Calculated properties

ωB97X-D3(BJ) gives the gas-phase oxidative addition NiCl2 + H2 → NiH2Cl2 (remark: a species has a lower, rearranged form; a species is a high-lying quintet, not what would really form) a net atomic charge of Ni in the product from Hirshfeld population analysis of 0.24 e. PBEsol on HSE06 geometries predicts that a vacant Y site in cubic Y2O3 (charge -2, spin 1/2, on the Y site with 6 O at a mean 2.28 Å, about C1 symmetry, nucleus: Y with 6 O at 2.11 to 2.41 Å, 2.41 Å from the atom with the most spin) (remark: this charge is never the stable one) has a Voronoi atomic spin population ρ of -0.006 electrons.